compound, case, method, remark, "segregation energy E_seg, referenced to the lowest-energy site in bulk Ru (negative means segregation is favorable) [eV]"
interstitial C at the asymmetric 70° grain boundary (10 -6 -4 1)/(8 -6 -2 -9) in hcp Ru, "site ranked 19 of 94 from the most stable by a learned potential, 0.99 solute atoms per nm²", DFT (r2SCAN), not checked against measurements, -1.23